Computed values

PBE gives Mn2CsB2 (space group I4/mmm) a ΔE_f of 0.2 eV per atom.
PBE gives NiPdCo2Ge4 (space group Pm) (-1% uniaxial strain along [010]) a near-Fermi-level density of states (DOS, window half-width ≈ 0.2 eV) of 0.337 states/eV per atom.
rigid-ion Morse (force field) predicts that delafossite CuAlO2 (space group R-3m) (+1.2% biaxial strain in the (0001) plane) has an E_strained − E_unstrained of 3.330 meV atom⁻¹ and an average in-plane normal stress (+ tensile, − compressive) of 4.407 GPa.
SevenNet-0 (machine-learned potential) predicts that AlGaN2 (space group P3m1) (P3m1 order with 33% unlike pairs) has a ΔE_f of -1.0 eV per atom.
PET-MAD-S 1.6 (machine-learned potential) predicts that SnGeO4 (space group Cmmm) (+0.5% biaxial strain in the (001) plane) has an E_strained − E_unstrained of 0.599 meV atom⁻¹ and an average in-plane normal stress (+ tensile, − compressive) of 1.779 GPa.
r²SCAN predicts that Al2Ga6P7As (space group P3m1) has a ΔE_f of -0.5 eV per atom.
PET-OMAD-S (machine-learned potential) gives NaAgCl2 (space group P3m1) a volume per atom of 21 Å³/atom.
PBEsol+D3 predicts that Li2Ag2OI2 (space group I4/mmm) has a ΔE_f of -1.0 eV per atom.